DFT results

monoclinic CsKNaF3 (space group No. 11) / r2SCAN meta-GGA / energy spacing of the two uppermost valence bands 0.00 eV
NaTl(SeO4)2 (space group C2/m) / r2SCAN meta-GGA / energy spacing of the two uppermost valence bands 0.17 eV
monoclinic KLaSiTe4 (space group No. 4) / r2SCAN+rVV10 / energy spacing of the two uppermost valence bands 0.10 eV
monoclinic Na5TlS4 (space group No. 11) / r2SCAN meta-GGA / energy spacing of the two uppermost valence bands 0.17 eV
LaTiTaO6 (space group C2) / r2SCAN meta-GGA / energy spacing of the two uppermost valence bands 0.02 eV
triclinic C22H12N4 (space group No. 2) / r2SCAN+rVV10 / energy spacing of the two uppermost valence bands 0.64 eV
Tl2CuAsCl6 (space group Fm-3m) / r2SCAN meta-GGA / energy spacing of the two uppermost valence bands 0.45 eV
triclinic C16H17NO3S (space group No. 2) / r2SCAN+rVV10 / energy spacing of the two uppermost valence bands 0.27 eV
lacroixite (NaAl(PO4)F) / r2SCAN meta-GGA / energy spacing of the two uppermost valence bands 0.21 eV
rhombohedral Ba3HoInS6 (space group No. 167) / r2SCAN+rVV10 / energy spacing of the two uppermost valence bands 0.00 eV
tetragonal Ba2ZrSe4 (space group No. 139) / r2SCAN+rVV10 / energy spacing of the two uppermost valence bands 0.08 eV
Ag2CuBrCl2 (space group Cmc21) / r2SCAN+rVV10 / energy spacing of the two uppermost valence bands 0.00 eV